crystal & space group & case & theory & remark & result \\
\hline
SiH3(NEt2) adsorbed on bare Mo(110) & - & coverage 0.89 per nm², reacted: split into SiC4H11N (on Mo) and 2 × H (on Mo), 1 Si-H and 1 C-H bonds opened & vdW-DF2 & the same calculation in r2SCAN+rVV10 missed its lab check; other products may be lower & reactive adsorption energy from the gas (negative if exothermic) -2.06 eV \\
the gas-phase ion-pair formation e⁻ + SiH2Br → SiH2⁺ + Br⁻ + e⁻ & - & - & PBE0-D3(BJ)//ωB97X-D3(BJ) & not checked against measurements & thermochemical threshold energy at 0 K 8.90 eV \\
neutral loss of OH on electron ionization of gaseous CrO₂(OH) (products: CrO₂⁺ + OH + 2 e⁻) & - & - & CCSD(T)//ωB97X-D3(BJ) & not checked against measurements; some of this molecule's thresholds have a large triples correction; spin-contaminated & thermochemical threshold energy at 0 K 13.60 eV \\
1L-SnS (SnS-type) & - & at +1% biaxial strain, in a form with the polar displacement turned along the zigzag axis, on the polar form's lattice & r2SCAN+rVV10 & not checked against measurements & energy relative to the polar form 132.86 meV per 4-atom cell \\
the reaction CH2NH2* → CH2NH* + H* on Si-terminated tetragonal MoSi2(112) & - & - & harmonic transition-state theory on optB88-vdW//rev-vdW-DF2 & the same calculation in rev-vdW-DF2 missed its lab check on barriers; the surface itself rearranges & log10 of the forward rate constant in s⁻¹ (200 °C) 2.9; log10 of the forward rate constant in s⁻¹ (300 °C) 4.6; log10 of the forward rate constant in s⁻¹ (400 °C) 5.8; log10 of the backward rate constant in s⁻¹ (300 °C, per site at unit coverages) 0.8 \\
amorphous ternary oxide containing indium and gallium in a mole ratio of 1 to 1 & - & In atom (neighbours O at 2.09, 2.15, 2.17 and 2.24 Å; H at 1.90 Å; nearest metal In at 3.21 Å; 1.9 Å from the defect) at an O vacancy holding one H (charge -1; as H on metal; the missing O was bonded to 4 In; nearest metals In at 2.1 Å, In at 2.3 Å, In at 2.3 Å, In at 2.6 Å and Ga at 3.1 Å) & HSE06 on r2SCAN geometries & such values missed their lab check, which had only other elements; a learned potential made the glass; it may ionize in a larger cell; metals trap two of the electrons, and in HSE06 such forms are almost never as stable as charge +1 & quadrupole coupling C_Q of ¹¹⁵In 353 MHz; field-gradient asymmetry η 0.28 \\
amorphous In-Ga-Zn oxide (In:Ga:Zn = 3:1:1) & - & O vacancy holding two H (charge +1; as two H on metals; the missing O was bonded to 1 In and 3 Zn; nearest metals Zn at 2.0 Å, Zn at 2.1 Å, In at 2.2 Å, Zn at 2.8 Å and Zn at 3.3 Å) & HSE06 on r2SCAN geometries & not checked against measurements; a learned potential made the glass; the structure isn't a minimum in HSE06; this form is never the stable one in HSE06 & standard deviation of the whole ESR pattern from In, Ga and H hyperfine splittings 15.3 mT; standard deviation of the whole ESR pattern from In, Ga and H hyperfine splittings (without the nucleus that adds most) 6.7 mT; participation ratio of the spin (as a share of a cell of about 170 atoms) 0.045 \\
isolated neutral Na–Cl diatomic system & - & lowest electronic state found, relative to the separated-atom limit & scalar-relativistic ωB97M-V & not checked against measurements & interaction energy (0.4 Å apart) 907.3 eV; interaction energy (0.45 Å apart) 694.7 eV; interaction energy (0.5 Å apart) 522.8 eV; interaction energy (0.6 Å apart) 292.2 eV; interaction energy (0.7 Å apart) 170.8 eV; interaction energy (0.8 Å apart) 105.2 eV \\
freestanding (1̄11)-oriented monoclinic ZrO₂ (P21/c) thin film with a thickness of 6 cation layers & - & La-doped in the first subsurface cation layer, 2 La on Zr sites and 1 oxygen vacancy per 44 Å², unpassivated & one-shot HSE06 on r2SCAN+rVV10 orbitals and geometries & not checked against measurements & solution energy (taking up hexagonal La2O3 and giving off monoclinic ZrO2) 0.634 eV per La \\
otherwise H-passivated Ge(001)-2×1 surface & - & reaction Cl* + H* → HCl(g) (recombinative desorption) at the two atoms of one dimer (Ge-Cl and Sn-H), 2.56 nm² surface cell & r2SCAN+rVV10 & - & zero-point correction to the activation barrier -0.08 eV; zero-point correction to the reaction energy (to the separated products) -0.03 eV \\
Al₂O₃/Si(001) stack & - & Si atom (bonded to 1 O at 1.66 Å and 3 Si at 2.33 to 2.39 Å; 0.7 Å into the Si from the interface) in a stack & HSE06 ΔSCF & atoms' shifts narrowly missed their lab check; one small model of the interface; the frozen core made Si's shifts 12% too large in test molecules & core-level Si 2p binding-energy shift (relative to the mean line inside the Si) 0.89 eV \\
Mo4 cluster adsorbed on clean TiC(100) & - & lowest-energy isomer identified, without surface reaction & PBEsol & the same calculation in r2SCAN+rVV10 missed its lab check & binding energy per atom against isolated adatoms (positive if bound) 1.23 eV; energy per atom relative to the bulk metal 1.45 eV; binding energy per atom against free atoms (positive if bound) 5.67 eV; energy to split into adsorbed clusters of 2 and 2 atoms 3.04 eV \\
amorphous SiO2 with 4.1 Si-CH3 per nm² & - & surface C atom (bonded to 3 H and Si; 0.7 Å below the surface's top heavy atom; one of 6 alike) & PBEsol ΔSCF on r2SCAN+rVV10 geometries & its lab check passed, but had no case like this; one small patch, and a learned potential made the glass & core-level C 1s binding energy (from the vacuum level, calibrated to one measured line) 289.33 eV \\
H₂S adsorbed on bare Ge(111), with adatoms and rest atoms (2×2) & - & intact molecule, surface coverage 0.60 nm^-2 & r2SCAN+rVV10 & at best metastable, as a reacted form is lower in r2SCAN+rVV10 & net Bader charge on the adsorbate 0.00 e; vacuum level shift on adsorption -0.02 eV \\
pristine iridium (111) substrate & - & C atom (in C9H15Pt; bonded to 2 H and C, and to Ir of the surface) of the adsorbed product of the step Pt(MeCp)Me3 → C9H15Pt* + H* (Pt(MeCp)Me3 dissociates at a C-H bond of the ring's methyl), areal coverage of 0.98 per square nanometer & r2SCAN ΔSCF on r2SCAN+rVV10 geometries & its lab check passed, but had no case like this; the product may have lower forms & core-level C 1s binding energy (from the Fermi level, calibrated to one measured line) 283.78 eV \\
surface-bound CH₃C(C)CH₂ on (001)-oriented, Mo/N-terminated beta-phase Mo₂N & - & - & rev-vdW-DF2 & - & shortest bond from adsorbate C to surface Mo 2.17 Å; longest C-C bond length within the adsorbate 1.52 Å; longest C-H bond length within the adsorbate 1.11 Å \\
HfSiO4 & I41/amd & As migration by the interstitial mechanism, path: the lowest for long-range travel along one line, charge -1 & r2SCAN & a rival form or path lies close; not checked against measurements & migration barrier at a hydrostatic volume change of -1.5% 0.741 eV; migration barrier at a hydrostatic volume change of +1.5% 0.745 eV; migration barrier at +2% biaxial strain in the (001) plane 0.515 eV; migration barrier at -1% strain under uniaxial stress along [100] in the most favourable orientation 0.865 eV; migration barrier at +1% strain under uniaxial stress along [100] in the most favourable orientation 0.750 eV \\
Co at the Σ5 (001) twist boundary in face-centred cubic Rh & - & solute concentration at the boundary of 1 atom/0.72 nm² & r2SCAN & only its sign was checked against measurements & Rice-Wang change in the work of separation per solute atom (negative if embrittling) (solute at its most stable site on either fracture surface) -0.04 eV; change in the work of separation per area (solute at its most stable site on either fracture surface) -0.01 J/m² \\
Si(100)-(2×1) with two H atoms per dimer, one at each end & - & O atom (in C3H6O2; bonded to C, and to Si of the surface) of reacted EtCOOH (inserted into a surface Si-Si bond), areal coverage of 0.85 per square nanometer & HSE06 ΔSCF on r2SCAN+rVV10 geometries & not checked against measurements; other products may be lower & core-level O 1s binding-energy shift (relative to O bonded to C in gaseous EtCOOH) -1.76 eV \\
wurtzite AlN & P63mc & Sn on Al's site, charge +1, no free-carrier scattering, averaged over directions & PBEsol (partly with r2SCAN force constants) + T-matrix and Boltzmann transport & the same calculation in r2SCAN missed its lab check on dopants that give free carriers; the defect's scattering is probably a little low & threshold defect concentration (lowering the lattice thermal conductivity at 300 K by 10%) 2.7e+18 cm⁻³; threshold defect concentration (lowering the lattice thermal conductivity at 300 K by 50%) 5.6e+19 cm⁻³ \\
hexagonal close-packed osmium & - & - & r2SCAN & not checked against measurements & share of the projected density of states at the Fermi level (Os s orbitals) 2 %; share of the projected density of states at the Fermi level (Os p orbitals) 4 %; share of the projected density of states at the Fermi level (Os d orbitals) 93 % \\
a-In–Ga–Zn–O with cation ratio In:Ga:Zn = 3:1:2 & - & O atom (bonded to 1 In, 1 Ga and 2 Zn; 3.58 Å from the defect) at interstitial H (charge -1; as H on metal; nearest metals In at 1.7 Å, Ga at 1.9 Å, Zn at 2.9 Å, Ga at 3.0 Å and Ga at 3.2 Å) & r2SCAN & not checked against measurements; a learned potential made the glass; usually not the lowest form at this charge; without the cell's charged background, about 0.2 eV higher per unit of positive charge; with the core hole its sign may differ & initial-state O 1s binding-energy shift (relative to its element's mean in the defect-free film) 0.24 eV; initial-state O 1s binding-energy shift (relative to the same atom without the defect) -0.23 eV \\
polar orthorhombic (Pca21) ZrO₂ with Y on 12.5% of the cation sites and compensating vacancies on 3.12% of the O sites, with the dopants filling adjacent cation planes in turn, normal to the polar phase's b axis & - & Zr₂₈Y₄O₆₂ cell at its equilibrium lattice parameters & r2SCAN & the polar phase is strongly distorted & mean static permittivity (at fixed strain) 28.1; mean optical permittivity 4.85; static permittivity along the long axis a (at fixed strain) 22.6; static permittivity along b (at fixed strain) 28.2; static permittivity along the polar axis c (at fixed strain) 33.4 \\
Ru(0001), with a quarter layer of O in hcp hollows (2×2) & - & reaction MoO2Cl2 → MoO2Cl* + Cl*, 1.01 nm² cell, gas at 10 Pa & transition-state theory on rev-vdW-DF2//r2SCAN+rVV10 & this method missed its lab check on sticking probabilities; an upper limit; no saddle was found & log10 of the net rate per site in s⁻¹, ignoring competing reactions (150 °C) 4.3; log10 of the net rate per site in s⁻¹, ignoring competing reactions (250 °C) 4.2; log10 of the net rate per site in s⁻¹, ignoring competing reactions (350 °C) 4.2; log10 of the net rate per site in s⁻¹, ignoring competing reactions (450 °C) 3.9 \\
InGaZnO₄ in a low-density amorphous state at 4.75 g/cm³ & - & Ga atom (bonded to 4 O; 3.24 Å from the defect) at interstitial H (charge -1; as H on metal; nearest metals In at 1.7 Å, In at 3.0 Å, Ga at 3.2 Å, In at 3.3 Å and Zn at 3.6 Å) & r2SCAN & not checked against measurements; a learned potential made the glass; usually not the lowest form at this charge; without the cell's charged background, about 0.2 eV higher per unit of positive charge; with the core hole its sign may differ & initial-state Ga 1s binding-energy shift (relative to its element's mean in the defect-free film) 0.31 eV; initial-state Ga 1s binding-energy shift (relative to the same atom without the defect) -0.07 eV \\
boron adatom on a free-standing trigonal-prismatic (2H) WS₂ monolayer & - & - & rev-vdW-DF2 & such values missed their lab check & transition level above valence band (+2/+1) -0.72 eV; transition level below conduction band (+2/+1) 2.59 eV; transition level relative to the vacuum level (+2/+1) -6.65 eV \\
wurtzite GaN & P63mc & Fe on Ga's site & HSE06 & this method missed its lab check on levels & emission width at 300 K (hole capture at charge -1) 0.50 eV \\
AlN:Mg,Ta (16.7 and 8.33 cat%, respectively), layered hexagonal structure with the layers fixed flat & - & zero stress, one Al₃₆Mg₈Ta₄N₄₈ special quasirandom structure (SQS) & r2SCAN+rVV10 & not checked against measurements & lattice constant a 3.368 Å; lattice constant c 4.186 Å \\
intermediate of the gas-phase silylation Ir(EtCp)(cod) + SiH4 → Ir(SiH3)(cod) + EtCpH & - & singlet, whose only reacting bonds are the old Ir-C and the new Ir-Si; EtCpH: 1-ethylcyclopentadiene, cod: 1,5-cyclooctadiene & PBE0-D3(BJ)//ωB97X-D3(BJ) & not checked against measurements & enthalpy at 298 K relative to the separated reactants 34.6 kJ/mol \\
copper & Fm3̄m, #225 & Mo-C pair (Mo on Cu's site and interstitial C), supercell, N_sites = 108 & r2SCAN & not checked against measurements; only an order of magnitude, with no vibrational entropy & log10 of the equilibrium pairing constant (the pairs' concentration over the product of the lone atoms', all per host atom, in dilute solution at 100 °C) 18.1; log10 of the equilibrium pairing constant (the pairs' concentration over the product of the lone atoms', all per host atom, in dilute solution at 400 °C) 10.4 \\
interstitial H in amorphous In-Ga-Zn oxide (In:Ga:Zn = 1:3:2) & - & 168-atom sample no. 6 & HISS & a learned potential made the glass; the activation energy is too high, to judge by measurements & long-range migration barrier from the deepest site (charge +1) 1.22 eV \\
gaseous CHFI2 & - & name: fluorodiiodomethane & ωB97M-V//ωB97X-D3(BJ) & - & vertical ionization energy 9.49 eV \\